First-principles data

[r²SCAN] BiO₂ (C2/c, no. 15): frequency of the strongest IR mode = 325 cm^-1, maximum IR mode intensity = 666 km/mol, total infrared intensity = 2929 km/mol, highest infrared-active longitudinal optical mode frequency = 647 cm^-1
[r²SCAN] KNaTeO₃·3H₂O (P31c, no. 159): calculated band gap of the nonpolar reference structure = 2.85 eV
[r²SCAN] SrCuF5 (C2/c) (remark: without LO-TO splitting): highest phonon wavenumber at q = 0 (without LO–TO splitting) = 580 cm^-1
[r²SCAN] CoSbS (P2₁3, no. 198), at 300 K: median mean free path Λ of thermal energy carriers = 80 nm, median vg of heat-carrying phonons = 3.1 km/s, median lifetime of heat-carrying phonons = 25 ps
[r²SCAN] Na₂Si₂O₅ (P2₁/c, no. 14), at 600 K: lattice thermal conductivity = 2.4 W/mK, isotopically pure lattice thermal conductivity = 2.4 W/mK, phonon thermal conductivity κph in grains of size 100 nm = 2.1 W/mK, lattice thermal diffusivity (D_lat) = 0.84 mm²/s, CV = 2.80 MJ/(m³ K), heat-capacity-weighted anharmonic phonon linewidth as a percentage of frequency = 5.5
[r2SCAN+rVV10] BaAg₂SiSe₂S₂ (C2, no. 5): average on-site force constant of Ag = 49 N/m, average on-site force constant of Ba = 62 N/m, average on-site force constant of Si = 270 N/m, average on-site force constant of Se = 124 N/m, average on-site force constant of S = 134 N/m
[r2SCAN+rVV10] ZnIn2SnAs4 (I-42m): root mean square atomic displacement (Zn, ∥ c, 298 K) = 0.116 angstrom, √⟨u_⊥c²⟩ of Zn at 298 K = 0.116 angstrom, root mean square atomic displacement (In, ∥ c, 298 K) = 0.108 angstrom, √⟨u_⊥c²⟩ of In at 298 K = 0.108 angstrom, root mean square atomic displacement (Sn, ∥ c, 298 K) = 0.098 angstrom, √⟨u_⊥c²⟩ of Sn at 298 K = 0.099 angstrom
[r²SCAN] Sr₂P₂S₆ (P2₁/c, no. 14): high-frequency dielectric constant ε∞ = 4.54, ionic dielectric constant = 3.86, index of refraction = 2.13, refractive index anisotropy (Δn) = 0.037, sub-gap reflectivity R = 0.130, αel = 31.3 Å³ per formula unit
[r2SCAN with spin–orbit coupling] normal spinel MgIn₂S₄, n-type carriers: absolute Seebeck coefficient S(T = 600 K) at doping level N = 1e+18 cm⁻³ = -562 uV/K, absolute Seebeck coefficient S(T = 600 K) at doping level N = 1e+19 cm⁻³ = -365 uV/K, absolute Seebeck coefficient S(T = 600 K) at doping level N = 1e+20 cm⁻³ = -178 uV/K, absolute Seebeck coefficient S(T = 600 K) at doping level N = 1e+21 cm⁻³ = -56 uV/K
[r²SCAN] LaZrF₇ (P2₁, no. 4): average on-site force constant of La = 228 N/m, average on-site force constant of Zr = 471 N/m, average on-site force constant of F = 104 N/m
[r2SCAN+rVV10] beta-SeO2 (Pmc21), at 300 K: cubic-to-harmonic force ratio in percent at classical thermal displacements = 15, percentage contribution of four-phonon processes to the scattering of heat-carrying phonons = 26, coherence contribution to lattice thermal conductivity in percent = 13
[r2SCAN+rVV10] SrYAgTe3 (P21/m): cV(298 K) = 0.219 kJ/(kg K)
[r²SCAN] Ga₃AlP₄ (P-43m, no. 215): εs = 11
[r²SCAN] NbNiB (Cmcm, no. 63) (remark: without LO-TO splitting): highest phonon wavenumber at q = 0 (without LO–TO splitting) = 789 cm^-1
[r²SCAN] RbBeF₃ (P2₁2₁2₁, no. 19) (remark: without LO-TO splitting): highest phonon wavenumber at q = 0 (without LO–TO splitting) = 944 cm^-1
[r²SCAN] Cu₃Ga₃SiSe₈ (P-4, no. 81): highest thickness-shear piezoelectric coupling K² = 0.0 %, highest e31,f under substrate clamping = 0.05 C/m2, maximum piezoelectric energy-harvesting figure of merit (FOM) = 0.02 GPa
[r2SCAN and r2SCAN+rVV10] MgCd₂Te₃ (Cc, no. 9) (remark: signs depend on the cell's orientation): r33^el = 4.28 pm/V, r21^el = 2.98 pm/V, r62^el = 2.98 pm/V, r11^el = -2.93 pm/V, r23^el = -2.12 pm/V, r42^el = -2.11 pm/V
[r²SCAN] AgIr(SO4)2 (C2/m): distance between the nearest sulfur and oxygen atoms = 1.44 angstrom, distance between the nearest iridium and oxygen atoms = 2.04 angstrom, distance between the nearest silver and oxygen atoms = 2.49 angstrom
[r²SCAN] Ba2SrCaO4 (P2/m): √⟨u²⟩ per Cartesian component for Ba at 298 K = 0.090 angstrom, √⟨u²⟩ per Cartesian component for Sr at 298 K = 0.081 angstrom, √⟨u²⟩ per Cartesian component for Ca at 298 K = 0.100 angstrom, √⟨u²⟩ per Cartesian component for O at 298 K = 0.104 angstrom
[r²SCAN] thortveitite-type Er₂Si₂O₇: frequency of the strongest IR mode = 911 cm^-1, maximum IR mode intensity = 2071 km/mol, total infrared intensity = 8981 km/mol, highest infrared-active longitudinal optical mode frequency = 1159 cm^-1
[r2SCAN+rVV10 and r2SCAN] CaInBr3 (Cmcm): frequency of the strongest IR mode = 180 cm^-1, maximum IR mode intensity = 212 km/mol, total infrared intensity = 809 km/mol, highest infrared-active longitudinal optical mode frequency = 248 cm^-1
[HSE06 with spin–orbit coupling] Ca₂Mg₂CuP₃ (P6₃/mmc, no. 194), free holes: absolute Seebeck coefficient S(T = 600 K) at doping level N = 1e+18 cm⁻³ = 569 uV/K, absolute Seebeck coefficient S(T = 600 K) at doping level N = 1e+19 cm⁻³ = 371 uV/K, absolute Seebeck coefficient S(T = 600 K) at doping level N = 1e+20 cm⁻³ = 177 uV/K, absolute Seebeck coefficient S(T = 600 K) at doping level N = 1e+21 cm⁻³ = 28 uV/K
[r2SCAN with spin–orbit coupling] TiSn₂O₄ (P4₂/mbc, no. 135), free holes (remark: The undoped crystal's own electrons and holes change the coefficient by 10 μV/K or more up to 10¹⁸ per cm³ at 900 K, and the second set's often at heavier doping and lower temperature too. Those values hang on the gap, and on giving electrons and holes the same relaxation time. r2SCAN usually makes a gap too narrow): (PF/τ)_max (300 K) = 11 ×10¹⁰ W/(m K² s), (PF/τ)_max (600 K) = 23 ×10¹⁰ W/(m K² s), (PF/τ)_max (900 K) = 29 ×10¹⁰ W/(m K² s)
[HSE06 with spin–orbit coupling] CdIn4P4Se (R3m): ni at 900 K = 7.9e+15 cm^-3